r²SCAN predicts that the InZr4N3 (0001) surface in P63/mmc (top layer In, then Zr and, on the other side, top layer Zr, then N, Zr and N) has an average surface energy of 1.88 J/m^2 and a mean direction-averaged surface stress (tensile positive) of 1.9 N/m.

r²SCAN predicts that the Gd5Au2Sb (1 1 0) surface in I4/mcm (top layer half a layer of Gd, then Gd2Sb2 and, on the other side, top layer half a layer of Gd, then Au) has an average surface energy of 1.06 J/m^2 and a mean direction-averaged surface stress (tensile positive) of 1.1 N/m.

r²SCAN gives the (100) surface of Y4IrIn in F-43m (ending in half a plane of In over 2 Ir and, on the other side, ending in half a plane of In over Y) an average surface energy of 1.25 J/m^2 and a mean direction-averaged surface stress (tensile positive) of 0.5 N/m.

r²SCAN predicts that the ZrVAl (0 1 1) surface in Imma (top layer Zr, then Al and, on the other side, top layer V2Al, then Zr) has an average surface energy of 1.94 J/m^2 and a mean direction-averaged surface stress (tensile positive) of 1.0 N/m.

r²SCAN gives the Cu3AsSe2S2 (0 0 1) surface in Fmm2 (top layer half a layer of Se, then As and, on the other side, top layer half a layer of Se, then 2 Cu) an average surface energy of 0.49 J/m^2 and a mean direction-averaged surface stress (tensile positive) of 0.6 N/m.

r²SCAN+U predicts that the (100) surface of perovskite KNiF3 in Pm-3m (ending in KF over NiF2 and, on the other side, ending in NiF2 over KF) has an average surface energy of 0.60 J/m^2, a position of filled surface states above the valence band edge of 0.15 eV, an onset of empty surface states below the bulk CB edge of 0.69 eV and a mean direction-averaged surface stress (tensile positive) of 1.1 N/m.

r²SCAN predicts that the (010) surface of ZnVSF5 in P-1 (ending in 2 F (out of 3 F) over V and, on the other side, ending in F (out of 3 F) over S) has an average surface energy of 0.30 J/m^2 and a mean direction-averaged surface stress (tensile positive) of 0.5 N/m.

r²SCAN predicts that the (001) surface of Ca5MgZn2 in I4/mcm (ending in Mg over 2 Ca and, on the other side, ending in 2 Ca over CaZn2) has an average surface energy of 0.57 J/m^2 and a mean direction-averaged surface stress (tensile positive) of 0.1 N/m.

r²SCAN gives the Y4RhAl (1 1 1) surface in F-43m (top layer 3 Y, then RhAl3 and, on the other side, top layer 4 Y, then 3 Rh) an average surface energy of 1.30 J/m^2 and a mean direction-averaged surface stress (tensile positive) of 1.3 N/m.

r²SCAN gives the ZnGeAs2 (0001) surface in R3m (top layer Zn, then As and, on the other side, top layer As, then Ge) an average surface energy of 0.40 J/m^2 and a mean direction-averaged surface stress (tensile positive) of 0.1 N/m.

r²SCAN predicts that the Co5Ga (1 1 0) surface in C2/m (top layer Co, then Co, Co, Co and Co and, on the other side, top layer Ga, then Co) has an average surface energy of 2.25 J/m^2 and a mean direction-averaged surface stress (tensile positive) of 2.2 N/m.

r²SCAN gives the (001) surface of CaYAgZn in P4mm (ending in half a plane of Ca over Zn and, on the other side, ending in half a plane of Ca over Ag) an average surface energy of 1.07 J/m^2 and a mean direction-averaged surface stress (tensile positive) of 0.5 N/m.

r²SCAN gives the HoAu3Al7 (01-12) surface in R-3c (top layer Au, then Al and Ho and, on the other side, top layer Al, then Al and AuAl) an average surface energy of 1.39 J/m^2 and a mean direction-averaged surface stress (tensile positive) of 1.2 N/m.

r²SCAN+rVV10 predicts that the Ba4AuGa (0 0 1) surface in P4/mmm (top layer Ba, then Au and, on the other side, top layer Ba, then Ga) has an average surface energy of 0.35 J/m^2, an energy per unit area to cleave the crystal of 43.4 meV/Å^2 and a mean direction-averaged surface stress (tensile positive) of 0.1 N/m.

r²SCAN gives the ScCu2Si2 (0 0 1) surface in I4/mmm (top layer Si, then Sc and, on the other side, top layer 2 Cu, then Si) an average surface energy of 1.99 J/m^2 and a mean direction-averaged surface stress (tensile positive) of 1.6 N/m.

r²SCAN+rVV10 predicts that the PbSnTe2 (10-14) surface in R3m (top layer Te, then Pb and, on the other side, top layer Te, then Sn) has an average surface energy of 0.47 J/m^2 and a mean direction-averaged surface stress (tensile positive) of 0.5 N/m.

r²SCAN predicts that the (001) surface of Hf2CuAu in P4mm (ending in Au over Hf and, on the other side, ending in Cu over Hf) has an average surface energy of 1.65 J/m^2 and a mean direction-averaged surface stress (tensile positive) of 2.5 N/m.

r²SCAN predicts that the Zr4C3O (0 1 0) surface in Cmmm (top layer Zr2CO, then Zr2C2 and, on the other side, top layer Zr2C2, then Zr2CO) has an average surface energy of 1.65 J/m^2 and a mean direction-averaged surface stress (tensile positive) of 2.8 N/m.

r²SCAN gives the (0001) surface of BaCu2Ga in R-3m (ending in Ba over Cu and, on the other side, ending in Cu over Ga) an average surface energy of 0.83 J/m^2 and a mean direction-averaged surface stress (tensile positive) of 0.0 N/m.

r²SCAN gives the BaNb4O6 (1 0 0) surface in P4/mmm (top layer Nb3O3, then BaNbO3 and, on the other side, top layer BaNbO3, then Nb3O3) an average surface energy of 1.42 J/m^2 and a mean direction-averaged surface stress (tensile positive) of 2.7 N/m.

r²SCAN gives the Ba8Pt5 (0 3 1) surface in Amm2 (top layer Ba, then Pt and Ba and, on the other side, top layer Ba, then Ba and Pt) an average surface energy of 0.44 J/m^2 and a mean direction-averaged surface stress (tensile positive) of 0.2 N/m.

r²SCAN gives the (0001) surface of Ba6Ru3O14 in P3 (ending in O over 3 Ba and, on the other side, ending in 3 O over Ru) an average surface energy of 0.44 J/m^2 and a mean direction-averaged surface stress (tensile positive) of 0.1 N/m.

r²SCAN predicts that the (110) surface of Ti7VN8 in Fm-3m (ending in Ti4N4 over Ti3VN4 and, on the other side, ending in Ti3VN4 over Ti4N4) has an average surface energy of 2.94 J/m^2 and a mean direction-averaged surface stress (tensile positive) of 1.3 N/m.

r²SCAN gives the half-Heusler YAuSn (3 1 1) surface (top layer half a layer of Au, then Sn and, on the other side, top layer half a layer of Au, then Y) an average surface energy of 1.42 J/m^2 and a mean direction-averaged surface stress (tensile positive) of 0.4 N/m.

r²SCAN gives the ZrPtAl (11-21) surface in P-62m (top layer PtAl, then Zr and, on the other side, top layer 2 Pt, then 2 Zr) an average surface energy of 1.79 J/m^2 and a mean direction-averaged surface stress (tensile positive) of 1.8 N/m.

r²SCAN gives the CaGa2 (0001) surface in P63/mmc (top layer Ga, then Ga and, on the other side, top layer Ca, then Ga) an average surface energy of 0.93 J/m^2 and a mean direction-averaged surface stress (tensile positive) of 0.8 N/m.

r²SCAN+U gives the (101) surface of Co2IrO6 in P42/mnm (ending in O over Co, O and O) an average surface energy of 1.71 J/m^2 and a mean direction-averaged surface stress (tensile positive) of -1.1 N/m.

r²SCAN predicts that the kagome Fe3Sn2 (0001) surface (top layer Sn, then Sn and, on the other side, top layer Sn, then 3 Fe) has an average surface energy of 0.94 J/m^2 and a mean direction-averaged surface stress (tensile positive) of 2.2 N/m.

r²SCAN predicts that the Sc2Mg2Ag2AuZn (0 0 1) surface in P-4m2 (top layer AgAu, then ScMg and, on the other side, top layer ScMg, then AgZn) has an average surface energy of 1.41 J/m^2 and a mean direction-averaged surface stress (tensile positive) of 1.3 N/m.

r²SCAN predicts that the (210) surface of Ti3VN4 in Pm-3m (ending in VN (out of TiVN2) over Ti2N2 and, on the other side, ending in TiN (out of TiVN2) over Ti2N2) has an average surface energy of 2.39 J/m^2 and a mean direction-averaged surface stress (tensile positive) of 2.8 N/m.

r²SCAN+U predicts that the (001) surface of MnTi2O4 in I41/a (ending in Mn over 2 O and, on the other side, ending in 2 O over 2 Ti) has an average surface energy of 1.27 J/m^2, a position of filled surface states above the valence band edge of 0.16 eV and a mean direction-averaged surface stress (tensile positive) of 0.6 N/m.

r²SCAN predicts that the HfCuSi (1 0 0) surface in Pnma (top layer Hf, then Hf and, on the other side, top layer Cu, then Si) has an average surface energy of 2.26 J/m^2 and a mean direction-averaged surface stress (tensile positive) of 1.7 N/m.